First-principles data

Formula; Symmetry; Case; Functional; Minimum Ar-Rh distance [Å]; Minimum Ar-Si distance [Å]; Ar offset from the closest perfect-lattice Rh position (a vacancy) [Å]; Separation between the argon atom and the closest vacant silicon lattice site [Å]
RhSi; Pnma; Ar trapped at a vacancy of Rh, Ar next to 3 Rh and 5 Si, host Si displaced off the lattice sites; r2SCAN; 2.47; 2.69; 1.16; 1.3